gas-phase proton-transfer reaction BBr₃ + (CH₃)₂NNH₂ → BBr₂NHN(CH₃)₂ + HBr by transition-state theory with Eckart tunneling on r2SCAN-D4//ωB97X-D3(BJ) (remark: the same calculation in ωB97M-V missed its lab check on rates; overstated, as the saddle lies below the reactants) → log₁₀ of the second-order rate constant (cm³ molecule⁻¹ s⁻¹) in the infinite-pressure limit at 100 °C -12.8, log₁₀ of the second-order rate constant (cm³ molecule⁻¹ s⁻¹) in the infinite-pressure limit at 200 °C -13.4, log₁₀ of the second-order rate constant (cm³ molecule⁻¹ s⁻¹) in the infinite-pressure limit at 300 °C -13.7, log₁₀ of the second-order rate constant (cm³ molecule⁻¹ s⁻¹) in the infinite-pressure limit at 400 °C -13.9
the gas-phase oxidative addition Pt(CH2CHCH2)2 + CH3OH → PtH(CH2CHCH2)2(CH3O) by ωB97X-D3(BJ) → ΔS‡(298 K, 1 bar) relative to separated reactants on the singlet surface -144.0 J/(mol K), ZPE contribution to ΔH‡ relative to the separated reactants on the singlet surface -9.9 kJ mol⁻¹
the reaction CH3CH(CH3)OH* → CH3CH(CH3)O* + H* on Ir(111) precovered with 2.9 CH2CHCH2 per nm², 1.03 nm² cell by rev-vdW-DF2 → O-H separation at the saddle point for the dissociating bond 1.43 Å, magnitude of the TS imaginary frequency with the slab atoms held fixed 921 cm^-1, net Bader charge of the adsorbate at the transition state -0.23 e, ZPE correction to the forward barrier -0.20 eV
WCl<sub>5</sub>(a) → WCl<sub>4</sub>(a) + Cl(a) on Si-terminated t-WSi<sub>2</sub>(112) predosed to a coverage of 7.2 H atoms/nm², 1.24 nm² cell by rev-vdW-DF2 (remark: this method missed its lab check on clean surfaces' barriers; the surface itself rearranges; the layer rearranges into a higher form than its reference, and a lower one may exist) → TS energy vs. gas-phase reactant -1.27 eV, difference in gas-referenced transition-state energy between the covered and clean surfaces (covered − clean) 1.53 eV
OsAl (Pm-3m), freestanding [110]-oriented nanowire, 1.21 nm in diameter,, 36 atoms per repeat, as Al18Os18 by r²SCAN (remark: not checked against measurements; magnetic here, unlike the bulk, perhaps spuriously) → energy per atom relative to the bulk crystal at 0 K 0.833 eV/atom, effective surface energy γ<sub>eff</sub> at 0 K (excess energy per nominal area) 2.99 J/m²
non-crystalline In–Ga–Zn oxide with [In]:[Ga]:[Zn] = 1:3:6, O atom (bonded to 2 Ga and 1 Zn at 1.83 to 1.93 Å), defect-free, quenched sample 5 by r2SCAN with semicore states (remark: such values missed their lab check; a learned potential made the glass) → nuclear quadrupole coupling constant C_Q of ¹⁷O 4.75 MHz
adsorbate-free Ni(111) surface, ordered monolayer of the phosphonic acid C12H24F3O3P (R-PO(OH)2 → RPO3H* + ½ H2, R = 12,12,12-trifluorododecyl), 3.21 molecules per nm², 1 per cell by r2SCAN+rVV10 on rev-vdW-DF2 geometries (remark: this kind of calculation missed its lab check; such changes were mostly too negative) → Φ<sub>coated</sub> − Φ<sub>uncoated</sub> -0.70 eV
a-In-Zn-O (cation ratio In:Zn = 1:2), Zn atom (bonded to 4 O; 3.32 Å from the defect) at interstitial H (charge -1; as a hydroxyl; nearest metals Zn at 2.7 Å, In at 2.7 Å, Zn at 2.8 Å, Zn at 3.1 Å and Zn at 3.1 Å) by r²SCAN (remark: not checked against measurements; a learned potential made the glass; it may ionize in a larger cell; metals trap two of the electrons, and in HSE06 such forms are almost never as stable as charge +1; includes a lasting rearrangement of the glass; without the cell's charged background, about 0.2 eV higher per unit of positive charge; with the core hole its sign may differ) → initial-state Zn 1s core-level shift (CLS) from the mean Zn binding energy in the defect-free film -0.58 eV, Zn 1s binding energy shift without final-state effects, relative to the same atom in the absence of the defect 0.01 eV
an O vacancy with added F near the interface of amorphous La2O3 on amorphous SiO2, 1.8 Å into the amorphous La2O3 from interface 1 by r²SCAN (remark: one site in one model; a metastable level in HSE06; the glass itself may hold the carrier; a lower electronic state wasn't relaxed; the same calculation in HSE06 missed its lab check) → defect level (0/-1) above E<sub>V</sub> of a-La<sub>2</sub>O<sub>3</sub> 3.58 eV
the transition state of the gas-phase protolysis Rh(CH2CHCHCH2)Cp + CH3CH2OH → Rh(CH2CHCHCH2)(CH3CH2O) + CpH, singlet path by ωB97X-D3(BJ) → distance between the Rh and C atoms of the bond being broken 2.35 Å, Mayer bond order (MBO) of the Rh–C bond being broken 0.78, distance between the H and O atoms of the bond being broken 1.29 Å, Mayer bond order (MBO) of the H–O bond being broken 0.33, forming Rh–O bond length 2.02 Å, Mayer bond order of the forming Rh-O bond 0.38
amorphous Ga-Zn oxide (Ga:Zn = 5:1), O atom (of a hydroxyl; neighbours Ga at 1.87 Å (which has 4 O), Ga at 1.91 Å (4 O); H at 0.988 Å; 0.99 Å from the defect) at two interstitial H from a split H2 (charge 0; as one H on metal and a hydroxyl; the metals nearest to either H are Ga at 1.6 Å, Ga at 2.4 Å, Ga at 2.5 Å, Zn at 2.8 Å and Ga at 3.0 Å) by LAK on r2SCAN geometries (remark: such values missed their lab check; a learned potential made the glass) → nuclear quadrupole coupling constant C_Q of ¹⁷O 7.28 MHz, η<sub>Q</sub> 0.54
monoclinic HfO2 (P21/c), Ca on Hf's site next to Sn on Hf's site, charge -1, spin 1/2, about C1 symmetry, nucleus: O with 3 Hf at 2.05 to 2.13 Å, 4.93 Å from the atom with the most spin by r2SCAN on HSE06 geometries (remark: this charge is never the stable one; in a test radical the isotropic part was over 25% off the all-electron value) → isotropic ¹⁷O HFCC -4.25 MHz, anisotropic part b of the ¹⁷O hyperfine interaction (A∥ = a<sub>iso</sub> + 2b) -3.76 MHz
aqueous cleavage of the Si-O bond of Si(OH)3-OGe(OH)3 (a cluster model of SiGe's oxide) by HF with HCl, 3 further explicit waters, etchant at 1 mol/L, its parts already together, associative path by ωB97M-V/SMD//B3LYP-D4 (remark: this method missed its lab check) → gas-phase ΔE<sub>el</sub> part of the activation Gibbs energy at 25 °C -115.8 kJ mol⁻¹, implicit solvation term in ΔG‡ (25 °C) 80.9 kJ mol⁻¹, ZPE contribution to ΔG‡ at 25 °C 23.3 kJ mol⁻¹, thermal enthalpy contribution to the Gibbs free energy of activation at 25 °C -5.1 kJ mol⁻¹, entropy term (-TΔS) of the free energy barrier at 25 °C 68.8 kJ mol⁻¹
F-covered cubic TaN(100) at a coverage of 10.4 F atoms/nm², starting from the clean surface, reaction F(g) → F(surface), 0.77 nm² cell by r2SCAN+rVV10 (remark: not checked against measurements; r2SCAN+rVV10's magnetism here may be an artefact; the starting surface has a lower form) → avg. reaction energy, zero to current coverage -5.57 eV
anion-site As-doped (4.17%) layered hexagonal GaN, constrained flat, stress-free, Ga48N46As2 cell by r2SCAN+rVV10 (remark: not checked against measurements) → ΔE vs. wurtzite (B4) 515.8 meV per formula unit
4H-SiC, Ti<sub>Si</sub>-O<sub>C</sub> pair, 4H polytype, charge -1, spin 1/2, on the hexagonal site of C and the quasi-cubic site of Si, about Cs symmetry, nucleus: Si with 4 C at 1.84 to 1.91 Å, 3.34 Å from the atom with the most spin, mean of 2 alike by PBEsol on HSE06 geometries → atomic spin population (Voronoi partitioning) 0.008 electrons